| formula | method | shortest interatomic distance across the interface [angstrom] | interfacial dipole shift [eV] |
|---|---|---|---|
| Cr(110) (Im-3m) on La2O3(110) (Ia-3) | r2SCAN+rVV10 | 1.99 | 3.49 |
| Mo2N(001) (I41/amd) on BN(0001) (P63/mmc) | r2SCAN+rVV10 | 2.37 | 0.848 |
| Cu(110) (Fm-3m) on Bi2O2Se(112) (I4/mmm) | r2SCAN+rVV10 | 2.04 | 0.593 |
| InTe(110) (Fm-3m) on Cu2SiSe3(010) (Cc) | r2SCAN+rVV10 | 2.64 | -0.591 |
| Na(100) (Im-3m) on UO3(100) (Pm-3m) | r2SCAN+rVV10 | 2.19 | -2.60 |
| HfGe2(001) (Cmcm) on SrNb6O16(010) (Amm2) | r2SCAN+rVV10 | 1.99 | -0.945 |
| YSi2(10-10) (P6/mmm) on BaTiO3(11-20) (R3m) | r2SCAN+rVV10 | 1.67 | 1.06 |
| Ta2AlC(0001) (P63/mmc) on AgAlSe2(103) (I-42d) | r2SCAN+rVV10 | 2.59 | -0.524 |
| HfN(100) (Fm-3m) on Cs2HgO2(001) (I4/mmm) | r2SCAN+rVV10 | 1.84 | -0.248 |
| Ca(111) (Fm-3m) on Bi2Te2S(0001) (R-3m) | r2SCAN+rVV10 | 2.62 | -1.20 |
| Pm-3m ZrRu(110) on R-3c GaBO3(10-11) | r2SCAN+rVV10 | 2.13 | -0.114 |
| NbAs2(10-1) (C2/m) on CdSe(10-10) (P63mc) | r2SCAN+rVV10 | 2.60 | 0.286 |
| Fm-3m Au(111) on Pnma GeSe(100) | r2SCAN+rVV10 | 2.60 | 0.683 |
| Al(111) (Fm-3m) on RbTbSe2(0001) (R-3m) | r2SCAN+rVV10 | 3.72 | 2.23 |
| P4132 Ta3Al2C(100) on R-3m RbSmS2(0001) | r2SCAN+rVV10 | 2.28 | 3.26 |
| Fd-3m TiW(100) [bcc (100)] on Pnnm PtO2(110) | r2SCAN+rVV10 | 1.88 | -3.62 |